First-principles data

[GGA-PBEsol] ZnAg3 (P63/mmc, #194), (0001) surface, slab thickness = 9.3 Å: specific surface energy = 0.98 J m⁻²
[PET-OMat-S (machine-learned potential)] W2GeSi3 (Amm2, #38), (010) surface, slab thickness = 11.5 Å: specific surface energy = 1.83 J m⁻²